First-principles data

CdSn$_2$Te$_3$ (P$\bar{3}$m1) (with the lattice vectors of CdGe$_2$Te$_3$) was studied in DFT-r2SCAN (remark: doubtful), where its near-Fermi-level density of states (DOS, window half-width ≈ 0.2 eV) equals 0.148 states/eV per atom. Ti$_2$AgCu$_3$ (P3m1) was studied in DFT-r2SCAN, where its near-Fermi-level density of states (DOS, window half-width ≈ 0.2 eV) equals 0.827 states/eV per atom. Within DFT-PBE, FeTi (Pm-3m) (remark: doubtful) is found to have a near-Fermi-level density of states (DOS, window half-width ≈ 0.2 eV) of 0.279 states/eV per atom. Ru7Rh (Amm2) (+1.2% shear strain between [001] and [100]) was studied in DFT-r2SCAN, where its near-Fermi-level density of states (DOS, window half-width ≈ 0.2 eV) equals 0.824 states/eV per atom, its strain energy per atom equals 1.136 meV atom⁻¹ and its σ$_{shear}$ equals 2.251 GPa. Within LAK, TiIrPb (P$\bar{6}$2m) (P = 2 GPa) is found to have a near-Fermi-level density of states (DOS, window half-width ≈ 0.2 eV) of 0.784 states/eV per atom. PdAu$_3$ (P$\bar{6}$m2) was studied in WC, where its near-Fermi-level density of states (DOS, window half-width ≈ 0.2 eV) equals 0.420 states/eV per atom and its average v$_F$ equals 8.035 10⁵ m/s. metallic silver was studied in DFT-PBEsol, where its near-Fermi-level density of states (DOS, window half-width ≈ 0.2 eV) equals 0.276 states/eV per atom and its average v$_F$ equals 13.85 10⁵ m/s. Within LAK, PbGe3 (P63mc) is found to have a near-Fermi-level density of states (DOS, window half-width ≈ 0.2 eV) of 0.111 states/eV per atom. KScGa$_8$ (C2/m) was studied in DFT-PBEsol (remark: doubtful), where its near-Fermi-level density of states (DOS, window half-width ≈ 0.2 eV) equals 0.296 states/eV per atom. Within DFT (LDA), Pb2RuTaO6 (P4/mmm) (+2% uniaxial strain along [001], other dimensions held) is found to have a near-Fermi-level density of states (DOS, window half-width ≈ 0.2 eV) of 0.353 states/eV per atom, a spin polarisation near the Fermi level of -24.27 % and a highest spin moment of any atom of 0.599 Bohr magnetons. Within DFT-PBEsol, Sr$_2$BiTaO$_6$ (P4/mmm) is found to have a near-Fermi-level density of states (DOS, window half-width ≈ 0.2 eV) of 0.111 states/eV per atom. Within DFT (LDA), PtAgCu2 (R3m) is found to have a near-Fermi-level density of states (DOS, window half-width ≈ 0.2 eV) of 0.342 states/eV per atom and an average v$_F$ of 8.766 10⁵ m/s.